First-principles data

formula & symmetry & case & theory & calculated band-gap energy [eV] \\
\hline
Ga₂SeS₃ & P1 & - & MS0 & 1.56 \\
AgNi2In & P63/mmc & on the lattice of MgNi2In & r2SCAN & 0.00 \\